Simulation summary

Task: estimate the rSCAN result for fcc ruthenium metal ((111) plane strained biaxially by -0.5%).
Answer: density of states within about 0.2 eV of the Fermi energy 1.033 states/eV per atom, Fermi-surface average of vF 7.135 10⁵ m/s, strain energy 1.578 meV per atom and mean in-plane normal stress in the tension-positive convention -3.739 GPa

Task: estimate the PET-OMat-S (machine-learned potential) result for tetragonal V₃HfCN₃ (space group P4/mmm, tetragonal).
Answer: average volume per atom 10 A^3/atom